compound; symmetry; system; method; magnesium-25 quadrupole coupling constant eQV_zz/h [MHz]; Voronoi spin population of the atom [electrons]
MgO; Fm-3m; Al on Mg's site next to B on Mg's site, charge +1, spin 1/2, about Cs symmetry, nucleus: Mg with 6 O at 2.04 to 2.12 Å and 1 B at 2.53 Å, 2.53 Å from the atom with the most spin; DD-PBE0 on HSE06 geometries; -1.54; 0.005